HSE06 ΔSCF on r2SCAN+rVV10 geometries predicts that a surface O atom (bonded to H and Si, and to Hf of the adsorbate; level with the adsorbate-free surface's top heavy atom) beside the adsorbed product of the step O-H* + Hf(OMe)4 → O-Hf(OMe)3* + MeOH on α-cristobalite SiO₂ (101) with silanol number αOH = 4.9 nm⁻² (single silanols) (coverage 0.61 per nm²) (remark: its lab check passed, but had no case like this; the product may have lower forms) has a core-level O 1s binding energy (from the vacuum level of the adsorbate-free surface, calibrated to one measured line) of 539.52 eV and a core-level O 1s binding-energy shift (relative to the substrate's own line) of 1.57 eV.

HSE06 ΔSCF on r2SCAN+rVV10 geometries gives a surface O atom (bonded to 2 H and Hf; donating an H bond to Cl, donating an H bond to O; 1.2 Å below the adsorbate-free surface's top heavy atom) beside intact adsorbed AlCl3 on a-HfO₂ functionalized with OH at 6.7 groups/nm² (coverage 0.84 per nm²) (remark: its lab check passed, but had no case like this; one small patch, and a learned potential made the glass; a bond of the surface opens) a core-level O 1s binding energy (from the vacuum level of the adsorbate-free surface, calibrated to one measured line) of 537.69 eV and a core-level O 1s binding-energy shift (relative to the substrate's own line) of 3.34 eV.